Computed values

Formula & Symmetry & Theory & Remark & Energy of mixing ΔE$_{mix}$ (reference states: KHTe and KHS, both in space group P1) [meV atom⁻¹] \\
\hline
K$_{2}$H$_{2}$TeS & No. 8 & PET-MAD-S 1.6+D3(BJ) (machine-learned potential) & doubtful & 11.95 \\